Calculated properties

LaPb2TaO6 (space group C2/m, No. 12), (001) biaxial strain, ε = +2.4%
functional: DFT (PBEsol)
average volume per atom: 15.4 Å^3/atom

ordered In0.5Al0.5P0.5As0.5 (space group R3m, No. 160)
functional: revPBE+D3
average volume per atom: 24.3 Å^3/atom